- TlAcW2O8 [C2/c]: r2SCAN hole mass (at 21° from the normal to the ab plane) 4.3 m_e, hole mass (along b) 4.5 m_e, hole mass (along [10−1]) 6.5 m_e
- Na2TlAgF6 [R3]: r2SCAN hole mass (in the ab plane) 24 m_e, hole mass (along c) 8.3 m_e
- Cs4H2S [I-42d]: r²SCAN+rVV10 hole mass (in the ab plane) 3.7 m_e, hole mass (along c) 1.7 m_e
- BaSrH3Br [P3m1]: r2SCAN hole mass (in the ab plane) 0.31 m_e, hole mass (along c) 15 m_e
- ordered K0.5Na0.5C [Pnma]: r2SCAN hole mass (along b) 1.2 m_e, hole mass (along a) 8.1 m_e, hole mass (along c) 8.8 m_e
- Sr2Ca3As4 [P2_1/c]: r²SCAN+rVV10 hole mass (at 11° from [10−1]) 0.43 m_e, hole mass (at 16° from [101]) 1.4 m_e, hole mass (along b) 2.0 m_e
- K3Tb3HfS8 [R-3m]: r²SCAN+rVV10 hole mass (in the ab plane) 0.59 m_e, hole mass (along c) 8.2 m_e
- Cs3Hg2PdF9 [P-3m1]: r2SCAN hole mass (in the ab plane) 1.1 m_e, hole mass (along c) 1.3 m_e
- C10H10N4O2S2 [P-1]: r²SCAN+rVV10 hole mass (at 7° from b) 2.3 m_e, hole mass (at 10° from a) 11 m_e
- LiScP2S6 [P-31c]: r²SCAN+rVV10 hole mass (in the ab plane) 2.7 m_e, hole mass (along c) 1.4 m_e
- C4H6N2O [C2/c]: r²SCAN+rVV10 hole mass (along c) 1.9 m_e, hole mass (along b) 2.6 m_e, hole mass (normal to the bc plane) 5.4 m_e
- CsNbF6 [R-3]: r2SCAN hole mass (in the ab plane) 27 m_e
- TlBiSe2 [R-3m]: r²SCAN+rVV10 hole mass (in the ab plane) 0.17 m_e, hole mass (along c) 0.19 m_e
- Cs2RbAs2Cl9 [P-3m1]: r²SCAN+rVV10 hole mass (in the ab plane) 2.2 m_e, hole mass (along c) 0.64 m_e
- AlNSeBr3 [P21/c]: r²SCAN+rVV10 hole mass (at 13° from the normal to the ab plane) 3.3 m_e, hole mass (along b) 6.9 m_e, hole mass (at 13° from a) 11 m_e
- CsYZnO3 [Cmcm]: r2SCAN hole mass (along c) 3.7 m_e, hole mass (along a) 4.5 m_e, hole mass (along b) 24 m_e